First-principles data

We ran DD-PBE0 on HSE06 geometries on Co incorporated on the Zn sublattice (Co_Zn) in wurtzite ZnO (charge +1, spin 2, about Cs symmetry, nucleus: Zn with 4 O at 1.96 to 2.02 Å, 3.24 Å from the atom with the most spin) and found that its zinc-67 nuclear quadrupole coupling constant (NQCC) is 11.0 MHz and its Voronoi atomic spin population ρ is 0.005 electrons.

When Cr incorporated on the Ga sublattice (Cr_Ga) in InGaZnO4 (P2/m, monoclinic) (Ga and Zn ordered in rows, charge +1, spin 1, about Cs symmetry, nucleus: Zn with 4 O at 1.96 to 2.01 Å, 3.23 Å from the atom with the most spin, mean of 2 alike) is calculated with DD-PBE0 on HSE06 geometries, the zinc-67 nuclear quadrupole coupling constant (NQCC) is -7.24 MHz and the Voronoi atomic spin population ρ is 0.003 electrons.

We ran HSE06 on Zn incorporated on the Ga sublattice (Zn_Ga) in wurtzite GaN (charge 0, spin 1/2, about Cs symmetry, nucleus: Zn with 4 N at 1.98 to 2.15 Å, part of the defect, 2.15 Å from the atom with the most spin) and found that its zinc-67 nuclear quadrupole coupling constant (NQCC) is 39.2 MHz, its quadrupolar asymmetry parameter ηQ is 0.00, its Voronoi atomic spin population ρ is 0.036 electrons, its s-projected spin magnetization within the atom's PAW sphere is -0.012 electrons, its atomic p spin population ρp (PAW sphere) is 0.012 electrons and its d contribution to the site's PAW-sphere spin magnetisation is 0.040 electrons.

We ran DD-PBE0 on HSE06 geometries on the In–Zn complex (In_Si–Zn_Si) in diamond cubic Si (Fd-3m, cubic) (charge 0, spin 1/2, about Cs symmetry, nucleus: Zn with 3 Si at 2.32 to 2.38 Å and 1 In at 2.89 Å, part of the defect, 2.38 Å from the atom with the most spin) (remark: the cell is far too small for this state) and found that its zinc-67 nuclear quadrupole coupling constant (NQCC) is 58.3 MHz and its Voronoi atomic spin population ρ is 0.066 electrons.